First-principles data

At the r²SCAN level, a-ZrO2/a-Al2O3 interface with a nearby oxygen vacancy (3-coordinated site (all Zr) in amorphous ZrO2, 5.4 Å away from interface 1) (remark: one site in one model; the glass itself may hold the carrier; a lower structure may be missing; the same calculation in HSE06 missed its lab check) shows an E(+2/0) − EV, with EV of amorphous ZrO2 of 3.33 eV.